Calculated properties

Task: estimate the DFT-r2SCAN result for tetragonal LaMgGeSi (space group I4₁/amd).
Answer: bulk modulus 72 GPa

Task: estimate the DFT-r2SCAN result for the orthorhombic Ho₂AlSi₂(010) surface (space group Immm).
Answer: surface energy 1.28 J/m²

Task: estimate the DFT-r2SCAN result for the monoclinic V₅C₂(021) surface (space group C2/m).
Answer: surface energy 3.03 J/m²

Q: What does DFT-r2SCAN give for an isolated W solute atom in alpha-pentatantalum trisilicide?
A: The heat of solution of W is -0.46 eV, the heat of solution of W at saturation is -0.25 eV and the change of volume by one atom of W is -2.7 Å³.

Q: What does DFT-HSE06 give for orthorhombic KGaTe₂ (space group Fdd2)?
A: The formation energy is -0.79 eV per atom.

Q: What does DFT-r2SCAN give for monoclinic Mg₂Si₅N₈ (space group Cc)?
A: The formation energy is -1.27 eV per atom.

Task: estimate the DFT-r2SCAN result for orthorhombic Mn₃Al₄ (space group Immm) (remark: the magnetic order is undecided).
Answer: net magnetic moment 0.00 μB per atom

Task: estimate the r²SCAN+rVV10, against HSE06's band edges result for a Siᵢ center in rhombohedral CsK₂Au₃Sb₂ (space group R3̄m).
Answer: defect's donor level, below the conduction-band bottom 0.81 eV, defect's acceptor level, above the valence-band top 1.27 eV and defect's deepest level, from the nearer band edge 0.54 eV

Task: estimate the DFT-r2SCAN result for the TiSi2-type titanium digermanide(111) surface.
Answer: work function 4.42 eV

Task: estimate the DFT-r2SCAN result for NiSi15(CN2)8N16 (space group P1) (remark: the magnetic order is undecided).
Answer: largest atomic moment 1.81 μB, magnetisation 0.00 T and lead of parallel spins over the best other order -1 meV per magnetic atom

Q: What does DFT-HSE06 give for monoclinic CuAlP₂S₆ (space group P2₁/c)?
A: The calculated band gap is 3.30 eV.

Task: estimate the r²SCAN+rVV10 result for tetragonal Mn₂CoB₂ (space group P4/mbm).
Answer: net magnetic moment 1.38 μB per atom

Task: estimate the r²SCAN+rVV10 result for orthorhombic K₂NaAlP₂ (space group Ibam).
Answer: net magnetic moment 0.00 μB per atom

Q: What does DFT-r2SCAN give for triclinic Ba₅InIr₄O₁₈ (space group P1)?
A: The volume is 15.3 Å³ per atom.

Task: estimate the DFT-r2SCAN result for hexagonal Mn₃Fe₂Si₃ (space group P6₃/mcm).
Answer: volume 12.2 Å³ per atom

Task: estimate the DFT-r2SCAN result for rhombohedral Au₈Zn₂Sb (space group R3̄c).
Answer: volume 17.8 Å³ per atom